DFT results

| Formula | Symmetry | Functional | Interband ε2 (0.5 eV) | Interband ε2 (0.75 eV) | Interband ε2 (1 eV) | Interband ε2 (1.25 eV) | Interband ε2 (1.5 eV) | Interband ε2 (2 eV) |
|---|---|---|---|---|---|---|---|---|
| CaLa3Pt3 | R-3 | r²SCAN | 69 | 45 | 31 | 23 | 15 | 9.8 |